First-principles data

With RPBE on r2SCAN geometries, we obtain for In solute in hexagonal Pd₂Si (P-62m) (chemical potentials bounded by the elemental phases or spontaneous vacancy formation, competing compounds not considered) (remark: the same calculation in r2SCAN missed its lab check; this route is in doubt) an equilibrium activation energy of diffusion by Pd vacancies, from its most stable site (Pd-rich) of 4.97 eV and an equilibrium activation energy of diffusion by Pd vacancies, from its most stable site (Si-rich) of 1.33 eV.

With ωB97X-D3(BJ), we obtain for the reactant complex of the gas-phase protolysis Al(CH3)3 + PH3 → Al(CH3)2(PH2) + CH4 (singlet) an entropy at 298 K and 1 bar relative to the separated reactants of -141.0 J/(mol K) and a total Hirshfeld charge on the first reactant's atoms of -0.28 e.

Calculations on gaseous ReCl4I with PBE0-D3(BJ)//ωB97X-D3(BJ) (remark: the singlet is spin-contaminated, so the true gap may be twice this; strong spin-orbit coupling is left out) yield an energy of the singlet relative to the triplet of 30.0 kJ/mol.

Calculations on Be on Si's site next to Cl on C's site in 4H-SiC (P63mc) (on the hexagonal site of C and the quasi-cubic site of Si, net spin 1 μB at charge 0 and 0 μB at charge -1) with r2SCAN (remark: depends on the cell's size; from an extrapolated curve; such barriers missed their lab check, and real ones can be far lower) yield a classical capture barrier from the configuration-coordinate curves (hole capture at charge -1) of 1.78 eV.

Calculations on an α-In2Se3-type monolayer of Al2S2Se (S-Al-S-Al-Se from the bottom) (relaxed from a polar start, fourfold metal below and sixfold above) with r2SCAN+rVV10 (remark: not checked against measurements) yield a shortest Al-S distance (Al with 4 neighbors) of 2.17 Å, a longest Al-S distance (Al with 4 neighbors) of 2.31 Å, a Al-Se distance (Al with 6 neighbors) of 2.44 Å and a Al-S distance (Al with 6 neighbors) of 2.57 Å.

With rev-vdW-DF2, we obtain for surface-bound Al(CH₂CHCH₂)(C₂H₅)₂ on aluminum-terminated NiAl(100) (remark: some starts fell apart, so it may be short-lived) a zero-point energy change on adsorption of -0.05 eV, a work function change on adsorption (one adsorbate per 1.0 nm²) of -0.11 eV and a highest harmonic wavenumber of the adsorbate of 2976 cm-1.

With ωB97M-V/SMD//B3LYP-D4, we obtain for HF cleavage of the Si-O bond in Si(C₆H₅)(OH)₂-OSiH₃, a cluster model of a low-k film or silane monolayer, in aqueous solution (explicit solvation by 3 further H2O, 1 mol dm⁻³ etchant, by an associative mechanism) (remark: this method missed its lab check) an electronic energy of the reactant complex relative to the separated reactants of -36.7 kJ/mol, an electronic energy of the first transition state relative to the separated reactants (Si-F forms) of -12.6 kJ/mol, an electronic energy of the first intermediate relative to the separated reactants (adduct) of -27.0 kJ/mol, an electronic energy of the second transition state relative to the separated reactants (H transfer) of -24.8 kJ/mol, an electronic energy of the second intermediate relative to the separated reactants (adduct) of -28.5 kJ/mol and an electronic energy of the third transition state relative to the separated reactants (Si-O breaks) of -22.3 kJ/mol.

With rev-vdW-DF2, we obtain for SiCl₄* dissociation to SiCl₃* + Cl* on the (111) face of Si-terminated NiSi₂ carrying 5.2 CH₂CHCH₂ per nm² (surface cell area 1.15 nm²) (remark: this method missed its lab check on clean surfaces' barriers; the surface itself rearranges; the layer has a lower arrangement that the search missed; the search may have missed a lower arrangement of the layer; the barrier may be too low, as DFT didn't follow the whole path) an activation barrier from the adsorbed reactant of 2.19 eV.